First-principles data

Task: estimate the r2SCAN meta-GGA result for Rb₂HfTaON₃ (Pbca, No. 61).
Answer: calculated density 6.13 g/cm³, E_compound − E_competing phases 47 meV atom⁻¹ and energy of cohesion 5.70 eV/atom

Task: estimate the r2SCAN meta-GGA result for Ca₂AlSbO₆ (P2₁/c, No. 14) (temperature: 300).
Answer: phonon thermal conductivity κ_ph in the direction where it is highest, from the Boltzmann equation with r2SCAN at room temperature 8.53 W m-1 K-1, lattice contribution to the thermal conductivity at room temperature (directional average, single isotope per element, r2SCAN + BTE) 7.82 W m-1 K-1, four-phonon contribution to the total scattering rate of heat-carrying phonons at room temperature (BTE, r2SCAN) 6.0 %, MFP below which phonons contribute 50% of κ_lat at room temperature (r²SCAN, BTE) 45.2 nm, κ_lat along the a axis at room temperature from the phonon Boltzmann equation in r2SCAN 7.64 W m-1 K-1 and lattice thermal conductivity along the b axis at room temperature (BTE, r2SCAN) 7.39 W m-1 K-1

Q: What does HSE06 hybrid DFT give for Zr₇TiNb₈O₂₄N₈ (P1, No. 1)?
A: The calculated band gap including spin-orbit coupling is 3.00 eV and the E_compound − E_competing phases is 24 meV atom⁻¹.

Task: estimate the DFT (PBEsol) result for the (110) face of DyScRhAg (F4̄3m, No. 216).
Answer: surface energy γ 1.17 J/m2

Q: What does Boltzmann equation in r2SCAN+rVV10 give for alpha-MoO₃ (Pnma, No. 62) (temperature: 300)?
A: The average lattice thermal conductivity at room temperature (r2SCAN+rVV10) is 7.9 W m-1 K-1, the lattice thermal conductivity along the least conductive direction at room temperature (BTE, r2SCAN) is 2.30 W m-1 K-1, the κ_L,max/κ_L,min at room temperature (r2SCAN, BTE) is 5.19, the average relative linewidth ⟨Γ/ω⟩ at room temperature from the r2SCAN phonon Boltzmann equation is 2.01 % and the ratio of coherence conductivity κ_c to total lattice thermal conductivity κ_L at room temperature (BTE with the r2SCAN functional) is 3.60 %.

Q: What does r2SCAN+D4 give for C₆H₈BN₃ (Cc, No. 9)?
A: The shear modulus μ is 8 GPa and the tensile modulus is 22 GPa.

Q: What does r2SCAN+rVV10 give for LiCaPtSb (F4̄3m, No. 216)?
A: The formation energy per atom is -0.84 eV/atom.

Q: What does r2SCAN meta-GGA give for the (011̄5) face of Cu₃Si₂ (R3̄m, No. 166)?
A: The electron work function is 4.57 eV.

Q: What does r2SCAN meta-GGA give for Tl₁₂CuIn₁₃Se₂₆ (R3, No. 146)?
A: The V/N is 27.4 Å³ per atom.

Q: What does r2SCAN meta-GGA give for the (120) surface of NaZnSnBi (P212121)?
A: The surface energy γ is 0.41 J/m2.

Q: What does r2SCAN meta-GGA give for UNbO₅ (C2/m, No. 12)?
A: The calculated density is 6.12 g/cm³ and the energy of cohesion is 6.90 eV/atom.

Q: What does r2SCAN+rVV10 give for MgAl2GeN4 (Pmn21)?
A: The magnetic moment per atom is 0.00 μB per atom.

Task: estimate the r2SCAN meta-GGA result for TiNbC2 (I41/amd).
Answer: shear modulus μ 216 GPa and tensile modulus 518 GPa

Q: What does r2SCAN+rVV10 give for CaIn2Se2 (R-3m)?
A: The V/N is 27.3 Å³ per atom.

Q: What does r2SCAN meta-GGA give for Lu₂Mg₂BeHfTi₂O₁₂ (I4₁/acd, No. 142)?
A: The magnetic moment per atom is 0.00 μB per atom.

Task: estimate the r2SCAN meta-GGA result for Dy₂MgSi₂ (P4/mbm, No. 127).
Answer: shear modulus μ 65 GPa and tensile modulus 155 GPa